{"compound": "Mg4Ag5Bi", "space_group": "P4/mmm", "method": "DFT (r2SCAN)", "lattice constant a [Å]": 3.369}
{"compound": "α-As2Se3", "system": "Pb on the As site (Pb_As) (site 2 of 2), 1-in-16 replacement", "method": "r2SCAN+D3(BJ)", "lattice constant a [Å]": 4.296, "lattice constant b [Å]": 10.02, "lattice constant c [Å]": 12.85, "mean distance from the doped site to its 3 nearest neighbours [Å]": 2.816, "change in volume per atom [%]": 0.039}
{"compound": "Ba2CuO4", "space_group": "I4/mmm", "system": "Co substituting for Cu, 1 in 5", "method": "DFT (r2SCAN)", "lattice constant a [Å]": 4.013, "lattice constant c [Å]": 12.91, "mean distance from the doped site to its 6 nearest neighbours [Å]": 1.881, "change in volume per atom [%]": 0.187}
{"compound": "Bi2Te3-type In2Te3", "space_group": "R-3m, no. 166", "observed": "a = 4.27, c = 29.65 Å (tetradymite type, high-pressure phase)", "method": "r2SCAN+D3(BJ)", "lattice constant a [Å]": 4.267, "lattice constant c [Å]": 29.33}
{"compound": "HfPt3Se8", "system": "Nb substituting for Pt (site 2 of 2) in a sheet, 1 in 9", "method": "DFT (PBEsol)", "lattice constant a [Å]": 3.681, "lattice constant b [Å]": 12.38, "height between the outermost atoms [Å]": 3.237, "mean distance from the doped site to its 6 nearest neighbours [Å]": 2.605, "change in area per atom [%]": -0.842}
{"compound": "In5P2AsSb2", "space_group": "F222", "method": "DFT (r2SCAN)", "lattice constant a [Å]": 6.208, "lattice constant b [Å]": 6.209, "lattice constant c [Å]": 30.98}
{"compound": "Sr3ZnPtO6", "space_group": "R-3c, no. 167", "system": "Rh on the Pt site (Rh_Pt), 1-in-4 replacement", "method": "DFT (r2SCAN)", "lattice constant a [Å]": 9.607, "lattice constant c [Å]": 11.20, "mean distance from the doped site to its 6 nearest neighbours [Å]": 2.014, "change in volume per atom [%]": -0.272}
{"compound": "MgZrNi", "space_group": "P-62m, no. 189", "method": "DFT (r2SCAN)", "lattice constant a [Å]": 7.146, "lattice constant c [Å]": 3.508, "density [g/cm³]": 5.595, "mean distance to the nearest neighbour [Å]": 2.643, "mean distance from Zr to its 11 nearest neighbours [Å]": 2.955}
{"compound": "Cs2PdS2", "space_group": "Cmc21, no. 36", "system": "Pt on the Pd site (Pt_Pd), 25% Pt substitution", "method": "hybrid DFT (HSE06)", "lattice constant a [Å]": 3.707, "lattice constant b [Å]": 12.71, "lattice constant c [Å]": 12.86, "mean distance from the doped site to its 4 nearest neighbours [Å]": 2.386, "change in volume per atom [%]": -0.071}
{"compound": "Ba3Mg4La", "space_group": "P4/mmm, no. 123", "method": "DFT (r2SCAN)", "lattice constant a [Å]": 4.248, "lattice constant c [Å]": 17.29}
{"compound": "La4AsTe3", "space_group": "R-3m, no. 166", "method": "DFT (r2SCAN)", "lattice constant a [Å]": 4.507, "lattice constant c [Å]": 45.13}
{"compound": "ordered ZrW0.5Mo0.5C2", "space_group": "P2/m, no. 10", "method": "DFT (r2SCAN)", "lattice constant a [Å]": 5.524, "lattice constant b [Å]": 3.188, "lattice constant c [Å]": 5.539}
{"compound": "Ca2AgO6At", "space_group": "R3, no. 146", "method": "DFT (r2SCAN)", "lattice constant a [Å]": 5.783, "lattice constant c [Å]": 14.85}
{"compound": "Rb2PoCl6", "space_group": "I4/m, no. 87", "system": "Te on the Po site (Te_Po), 1-in-4 replacement", "method": "DFT (r2SCAN)", "lattice constant a [Å]": 7.295, "lattice constant c [Å]": 10.54, "mean distance from the doped site to its 6 nearest neighbours [Å]": 2.549, "change in volume per atom [%]": -0.823}
{"compound": "2H-WS2", "space_group": "P63/mmc", "system": "Ru substituting for W, 1 in 8", "method": "r2SCAN+D3(BJ)", "lattice constant a [Å]": 3.181, "lattice constant c [Å]": 12.32, "mean distance from the doped site to its 6 nearest neighbours [Å]": 2.389, "change in volume per atom [%]": 0.132}
{"compound": "CaMnF6", "space_group": "P312, no. 149", "system": "Bi on the Ca site (Bi_Ca), 1-in-6 replacement", "method": "DFT (r2SCAN)", "lattice constant a [Å]": 5.094, "lattice constant c [Å]": 4.867, "mean distance from the doped site to its 6 nearest neighbours [Å]": 2.272, "change in volume per atom [%]": 1.274}
{"compound": "CoPt2Ni", "space_group": "P4/mmm", "method": "DFT (r2SCAN)", "lattice constant a [Å]": 2.690, "lattice constant c [Å]": 7.321, "density [g/cm³]": 15.92, "mean distance to the nearest neighbour [Å]": 2.639, "shortest distance between two atoms [Å]": 2.638}
{"compound": "PdSn", "space_group": "Pnma, no. 62", "observed": "a = 6.13 Å (oP8, on the paper's own axes)", "method": "DFT (r2SCAN)", "lattice constant a [Å]": 6.144, "lattice constant b [Å]": 3.907, "lattice constant c [Å]": 6.482, "density [g/cm³]": 9.609, "mean distance to the nearest neighbour [Å]": 2.664, "shortest distance between two atoms [Å]": 2.664}
{"compound": "KAu", "space_group": "Pm-3m", "method": "DFT (r2SCAN)", "lattice constant a [Å]": 3.929, "density [g/cm³]": 6.465, "mean distance to the nearest neighbour [Å]": 3.402, "mean distance from K to its 8 nearest neighbours [Å]": 3.402}
{"compound": "ZrNbCAs", "space_group": "P-3m1", "method": "DFT (r2SCAN)", "lattice constant a [Å]": 3.395, "lattice constant c [Å]": 12.28}
{"compound": "ScTlTe2", "space_group": "R-3m, no. 166", "system": "Sb on the Te site (Sb_Te), 1-in-14 replacement", "method": "DFT (r2SCAN)", "lattice constant a [Å]": 4.270, "lattice constant c [Å]": 23.94, "mean distance from the doped site to its 3 nearest neighbours [Å]": 2.939, "change in volume per atom [%]": -1.086}
{"compound": "Ga8P5As3", "space_group": "R3m", "method": "DFT (r2SCAN)", "lattice constant a [Å]": 3.911, "lattice constant c [Å]": 76.68}
{"compound": "Zr3Co2PtAl3", "space_group": "P-62m, no. 189", "method": "DFT (r2SCAN)", "lattice constant a [Å]": 6.969, "lattice constant c [Å]": 3.502}
{"compound": "CoAl2", "space_group": "P4/mmm", "system": "Cd substituting for Al, 1 in 16", "method": "DFT (r2SCAN)", "lattice constant a [Å]": 4.112, "lattice constant c [Å]": 2.641, "mean distance from the doped site to its 10 nearest neighbours [Å]": 2.723, "change in volume per atom [%]": 1.759}